Simulation summary

ordered In$_{0.75}$Ga$_{0.25}$N (010) surface (Cm), film thickness 8.6 Å by SCAN => ionization potential 5.62 eV
monoclinic KO$_3$Cl (010) surface, film thickness 16.8 Å by PBE+D3 => ionization potential 6.75 eV
ordered Hf$_{0.5}$Zr$_{0.5}$O$_2$ (110) surface (I4$_1$/a), film thickness 7.2 Å by GGA-PBE => ionization potential 5.95 eV
PtTeS, sheet by GGA-PBEsol => ionization potential 4.93 eV
CuPt-ordered In$_{0.5}$Al$_{0.5}$P (11-20) surface (R3m), film thickness 4.0 Å by GGA-PBE => ionization potential 5.94 eV
beta-Zr$_2$N$_2$S (11-20) surface, film thickness 3.6 Å by LDA => ionization potential 5.56 eV
In$_2$AlAs$_3$ (100) surface (I-4m2), film thickness 8.4 Å by GGA-PBE => ionization potential 4.99 eV
cubic BaCl$_2$ (111) surface, film thickness 12.8 Å by PBE0@PBE => ionization potential 8.51 eV
ordered Mg$_{0.5}$Zn$_{0.5}$O (11-20) surface (P3m1), film thickness 9.8 Å by r2SCAN+rVV10 => ionization potential 5.86 eV
YScN$_2$ (010) surface (C2/m), film thickness 8.3 Å by GGA-PBEsol => ionization potential 2.96 eV
HfZrSnS6, sheet by GGA-PBE => ionization potential 6.63 eV
ordered Sn$_{0.8}$Ge$_{0.2}$Se$_{0.2}$Te$_{0.8}$ (11-20) surface (R3m), film thickness 4.3 Å by GGA-PBEsol => ionization potential 4.55 eV